cubic zinc monosulfide
functional: rev-vdW-DF2
remark: doubtful: it includes the strain energy of another functional's geometry
energy relative to the P63mc (form 1) structure: -1.01 meV/atom